ordered Sn0.75Ge0.25O2 (space group #65) by DFT-r2SCAN => enthalpy of formation -1.83 eV atom⁻¹
YHf3N4Te2 (space group #164) by a learned potential, on a structure that the potential relaxed and DFT didn't => volume of the MLFF-optimized structure without DFT optimization 17.12 Å³ per atom, energy of formation ΔEf from a machine-learned interatomic potential at the geometry optimized with that potential rather than DFT -1.584 eV atom⁻¹, MLIP energy above competing phases (MLIP-relaxed structure, no DFT relaxation) 92 meV/atom
Sc3GeSe2 (space group Immm) by DFT-r2SCAN => G 57 GPa, modulus of elasticity in tension 140 GPa
Ta3Ge (space group I-4) by DFT-r2SCAN => G 78 GPa, modulus of elasticity in tension 208 GPa